optB88-vdW//rev-vdW-DF2 run on Rh(CH2CHCH2)(CO)2* + O* → Rh(CH2CHCH2)(CO)* + CO2* on Rh(111) (7.9 O/nm² precoverage), slab cell with a surface area of 1.01 nm² (remark: the same calculation in rev-vdW-DF2 missed its lab check on clean surfaces' barriers; the layer rearranges into a higher form than its reference, and a lower one may exist; the search may have missed a lower arrangement of the layer) finished: ΔE‡ from the separately adsorbed reactants = 1.34 eV
r2SCAN+rVV10//rev-vdW-DF2 run on reaction of adsorbed cyclo[CCHCHCHCHCH] with adsorbed O to adsorbed cyclo[CCCHCHCHCH] and OH on Ir(100) (remark: the same calculation in rev-vdW-DF2 missed its lab check; the barrier may be too low, as DFT didn't follow the whole path) finished: ΔE‡ from the separately adsorbed reactants = 0.81 eV
r2SCAN+rVV10//rev-vdW-DF2 run on reaction Ru(CH2CHCHCH2)(PhEt)* + O* → Ru(CH2CHCHCH)(PhEt)* + OH* on Ru(0001) precovered with 7.5 O per nm², 1.59 nm² cell, PhEt: ethylbenzene (remark: the same calculation in rev-vdW-DF2 missed its lab check on clean surfaces' barriers; an adsorbate's ring lies on the surface, and has nearly left its metal; an adsorbed state may be short-lived; the barrier may be far too high, as the path may not begin at the reactant's lowest pose) finished: ΔE‡ from the separately adsorbed reactants = 1.85 eV
r2SCAN+rVV10//rev-vdW-DF2 run on reaction MoHF4* + H* → MoF4* + H2* on the Mo(110) surface (remark: the same calculation in rev-vdW-DF2 missed its lab check; only an estimate, as no saddle converged) finished: ΔE‡ from the separately adsorbed reactants = 0.57 eV
RPBE//rev-vdW-DF2 run on reaction Zr(CH3CH(CH2)CH3)F3* + H* → ZrF3* + CH3CH(CH3)CH3* on Al-terminated D023-ZrAl3(110) finished: ΔE‡ from the separately adsorbed reactants = 1.10 eV